DFT results

Calculations on CuNi₄Se₅ (R3m, No. 160) with r2SCAN+rVV10 yield a mass density of 6.95 g/cc, a decomposition energy (negative if stable) of 38 meV per atom, an E_coh per atom of 4.03 eV atom⁻¹ and a D(E_F) of 0.32 per eV per atom.
Calculations on Ag₅HgTi (Pmma, No. 51) with DFT (r2SCAN) yield a total magnetic moment per atom of 0.00 Bohr magnetons per atom.
With DFT (r2SCAN), we obtain for LiCaSb (P4/nmm) a formation enthalpy of -1.09 eV atom⁻¹.
Calculations on Cu₃InO₆ (Cmmm, No. 65) with G₀W₀@HSE06 yield a G0W0/HSE06 lowest spin-allowed direct bandgap of 2.24 eV, an exchange splitting of the conduction band minimum from G0W0 on top of HSE06 of 0.00 eV, an E_g (G0W0/HSE06) of 2.20 eV and an energy separation between spin-up and spin-down valence band maxima from one-shot GW on HSE06 of 0.00 eV.
With r2SCAN+rVV10, we obtain for In₂O₅Sn (P6₃/mmc, No. 194) a mass density of 6.95 g/cc, a decomposition energy (negative if stable) of 254 meV per atom and an E_coh per atom of 4.55 eV atom⁻¹.
Calculations on In₂IrO₅ (C2/m, No. 12) with DFT (r2SCAN) (remark: the magnetic order is undecided) yield a largest local moment of 0.19 Bohr magnetons, a μ_0M_s of 0.01 T, a Fermi-level spin polarization magnitude of 2 % and a magnetic energy difference ΔE = E_other − E_FM (lowest-energy other order) of -1 meV per magnetic atom.
Calculations on the (211) surface of Ga₄Sb₂SeSn (I-42m, No. 121) with r2SCAN+rVV10 yield a surface energy per unit area of 0.67 J/m^2.
With DFT (r2SCAN), we obtain for the (103) surface of RuIr2O6 (P42/mnm) an electron work function of 5.32 eV.
With DFT (r2SCAN), we obtain for BiCrBPTe6 (P1) (remark: the magnetic order is undecided) a largest local moment of 3.11 Bohr magnetons, a μ_0M_s of 0.11 T and a magnetic energy difference ΔE = E_other − E_FM (lowest-energy other order) of 0.0 meV per magnetic atom.
With r2SCAN+rVV10, we obtain for O₅PtSe (P2₁/c, No. 14) a total magnetic moment per atom of 0.00 Bohr magnetons per atom.
With DFT (r2SCAN), we obtain for SrCa2BiN3 (C2/m) a mass density of 4.55 g/cc, a decomposition energy (negative if stable) of 57 meV per atom, an E_coh per atom of 4.04 eV atom⁻¹ and a D(E_F) of 0.25 per eV per atom.
Calculations on Co₂CuSe₃ (P2₁/m, No. 11) with r2SCAN+rVV10 yield a total magnetic moment per atom of 0.00 Bohr magnetons per atom.
Calculations on half-Heusler NbRuSb (F-43m) with DFT (r2SCAN) yield a B_0 of 182 GPa.
Calculations on Au₃O₃Y (P2₁/m, No. 11) with DFT (r2SCAN) (remark: the magnetic order is undecided) yield a total magnetic moment per atom of 0.00 Bohr magnetons per atom.
Calculations on AlMnPd (P6₃/mmc, No. 194) (double counting: fixed, kelvin: 600) with PBEsol+DMFT at 600 K with a fixed double counting yield a proportion of states on the magnetic ions at the poorer edge of the DMFT band gap, defined as 0 if the gap is absent or set by a broad band of 0.00 %.
With DFT (r2SCAN), we obtain for MnRu₃Si₄ (P1, No. 1) a mass density of 7.54 g/cc, a decomposition energy (negative if stable) of 0 meV per atom, an E_coh per atom of 5.69 eV atom⁻¹ and a D(E_F) of 0.25 per eV per atom.
With r2SCAN+rVV10, we obtain for CoGa2VTe6 (C2) a formation enthalpy of -0.31 eV atom⁻¹.
Calculations on ordered Sc₀.₂Ga₀.₈N (Cmc2₁, No. 36) with DFT (r2SCAN) yield a volume per atom of 11.9 Å^3/atom.
With DFT (r2SCAN), we obtain for BaFe₂GeSe₆ (P2₁2₁2, No. 18) a volume per atom of 29.7 Å^3/atom.
Calculations on the (111) surface of perovskite CaNbO₃ with DFT (PBEsol) yield a surface energy per unit area of 1.44 J/m^2.
With hybrid DFT (HSE06), we obtain for PbTcO3 (Imma) a theoretical bandgap energy of 2.55 eV.
Calculations on O₂₁Sr₇Ta₄V₂ (R32, No. 155) with DFT (r2SCAN) yield a t_max (frontier d bands) of 0.283 eV, an on-site energy spread within the frontier d manifold of 0.03 eV, a frontier d-band width W of 1.33 eV and a dimensionality of the network of ions linked by large transfer integrals of 2.
Calculations on Ge₁₀In₉Ti₁₀ (P2₁, No. 4) with DFT (r2SCAN) yield a volume per atom of 20.0 Å^3/atom.
With HSE06+D3, we obtain for (CH₃Cl)₂(Cl₂) (P-1, No. 2) a HSE06 Raman efficiency of the most intense line above 50 cm⁻¹ of 927.4 10⁻⁹ per cm and steradian, a HSE06 differential Raman cross section per unit volume summed over all non-LO lines above 50 cm⁻¹ of 2041.3 10⁻⁹ per cm and steradian and an integrated intensity of the strongest Raman mode normalized to the total spectral area, calculated with HSE06 of 45 %.